Task: estimate the PBEsol result for an ultrathin sheet of ordered Sn₀.₅Ge₁.₅PbSe₃ (remark: doubtful).
Answer: ionization potential 4.78 eV

Task: estimate the HSE06@PBE result for S4 Sn1 Zr1(110) surface [Imma] (thickness t = 10.2 Å).
Answer: calculated band gap 2.04 eV

Task: estimate the optB88-vdW result for a neutral Vac_{Ir} center in L10 VIr [P4/mmm] (biaxially strained by +0.75% in the (001) plane, cell of 32 atoms).
Answer: near-Fermi-level density of states (DOS, window half-width ≈ 0.4 eV) 1.080 states/eV per atom

Task: estimate the PBE result for CaGaSi3 [Fmm2] (remark: doubtful: the cell and its end members may not have kept one structure).
Answer: alloy formation enthalpy from the C2/m parent compounds CaGa₄ and CaSi₄ 14.57 meV/atom

Q: What does PBEsol give for the (110) surface of Ti2MoAl [Fm-3m] (4.4 Å film)?
A: The near-Fermi-level density of states (DOS, window half-width ≈ 0.2 eV) is 1.565 states/eV per atom.

Q: What does MACE-MPA-0 (machine-learned potential) give for ordered CoNiGe₀.₅Si₁.₅ [Amm2] (remark: doubtful: it relaxed to a cell whose proportions differ from the given one's by over 8%)?
A: The alloy formation enthalpy from the Amm2 parent compounds Ni₄GeSi₃ and Co₄GeSi₃ is -14.49 meV/atom.

Task: estimate the SevenNet-0 (machine-learned potential) result for the (101) surface of TaSi2 [I4/mmm] (9.1 Å film).
Answer: E_surf 1.24 J m-2

Task: estimate the LDA result for a sheet of GaSe.
Answer: electron affinity χ 4.16 eV

Q: What does PBE give for Al3 Cu1(101̄0) surface [P3̄m1] (thickness t = 7.3 Å)?
A: The near-Fermi-level density of states (DOS, window half-width ≈ 0.2 eV) is 0.313 states/eV per atom.

Task: estimate the PET-OMat-S (machine-learned potential) result for Ge2 Ti1(010) surface [Immm] (thickness t = 5.3 Å).
Answer: E_surf 1.32 J m-2

Task: estimate the PBEsol result for Au1 Cu1 Sn2(112̄0) surface [P312] (thickness t = 3.7 Å).
Answer: E_surf 0.70 J m-2

Q: What does PBEsol give for Mo1 Ni1 [P4/mmm]?
A: The volume per atom is 12.7 A^3/atom.